- ZnCd2MgO4 in Pm, monoclinic: MACE-MPA-0 (machine-learned potential) shear modulus (Hill average) 27.88 GPa, Young's modulus (Hill average) 76.69 GPa, Poisson's ratio (Hill average) 0.375, longitudinal speed of sound in a polycrystal 5.075 km/s, transverse speed of sound in a polycrystal 2.267 km/s, elastic Debye temperature 312.4 K
- NiPt in Pm-3m, at 1.5 GPa: EAM (force field) shear modulus (Hill average) 41.40 GPa, Young's modulus (Hill average) 116.8 GPa, elastic constant C11 229.4 GPa, elastic constant C12 210.5 GPa, elastic constant C44 97.44 GPa, Poisson's ratio (Hill average) 0.410
- InGa2P2Bi in P3m1, trigonal: PET-OMAD-S (machine-learned potential) shear modulus (Hill average) 24.63 GPa, Young's modulus (Hill average) 64.59 GPa, elastic constant C11 91.63 GPa, elastic constant C12 41.68 GPa, elastic constant C13 34.53 GPa, elastic constant C33 108.4 GPa
- gamma-InSe in R3m, rhombohedral: PBE+D3 shear modulus (Hill average) 14.09 GPa, Young's modulus (Hill average) 36.02 GPa, energy relative to the P63/mmc structure -1.44 meV/atom
- Na3As in P63/mmc, hexagonal: DFT-LDA shear modulus (Hill average) 16.21 GPa, Young's modulus (Hill average) 40.45 GPa, elastic constant C11 53.90 GPa, elastic constant C12 20.89 GPa, elastic constant C13 6.46 GPa
- Ga2PAs in Pmn21, orthorhombic, in the unit cell of In2PAs: DFT (PBEsol) shear modulus (Hill average) 32.37 GPa, Young's modulus (Hill average) 64.27 GPa, Poisson's ratio (Hill average) -0.007, longitudinal speed of sound in a polycrystal 4.107 km/s, transverse speed of sound in a polycrystal 2.914 km/s, elastic Debye temperature 314.5 K
- ilmenite-type SnMgO3 in R-3, rhombohedral: PET-MAD-S 1.6+D3(BJ) (machine-learned potential) shear modulus (Hill average) 88.92 GPa, Young's modulus (Hill average) 225.7 GPa, elastic constant C11 312.9 GPa, elastic constant C12 131.5 GPa, elastic constant C13 83.53 GPa, elastic constant C33 258.6 GPa
- SnSi11 in P3m1, trigonal: MACE-MPA-0 (machine-learned potential) shear modulus (Hill average) 43.00 GPa, Young's modulus (Hill average) 109.4 GPa, elastic constant C11 136.4 GPa, elastic constant C12 53.68 GPa, elastic constant C13 39.34 GPa, elastic constant C33 184.3 GPa
- rhombohedral Sb2Se3: DFT-LDA shear modulus (Hill average) 30.95 GPa, Young's modulus (Hill average) 77.75 GPa, elastic constant C11 105.6 GPa, elastic constant C12 30.01 GPa, elastic constant C13 36.82 GPa, elastic constant C33 67.75 GPa
- Sn2BrI3 in P3m1: SevenNet-l3i5+D3(BJ) (machine-learned potential) shear modulus (Hill average) 4.91 GPa, Young's modulus (Hill average) 13.12 GPa, elastic constant C11 25.16 GPa, elastic constant C12 12.99 GPa, elastic constant C13 8.46 GPa, elastic constant C33 15.49 GPa
- Nb2TaAsP2 in Cm, monoclinic: PET-OMat-S (machine-learned potential) shear modulus (Hill average) 102.4 GPa, Young's modulus (Hill average) 259.0 GPa, Poisson's ratio (Hill average) 0.264, longitudinal speed of sound in a polycrystal 6.177 km/s, transverse speed of sound in a polycrystal 3.496 km/s, elastic Debye temperature 453.4 K
- PbSi5C6 in P3m1, trigonal: PET-MAD-S 1.6 (machine-learned potential) shear modulus (Hill average) 136.7 GPa, Young's modulus (Hill average) 329.3 GPa, elastic constant C11 392.6 GPa, elastic constant C12 100.4 GPa, elastic constant C13 63.18 GPa, elastic constant C33 432.1 GPa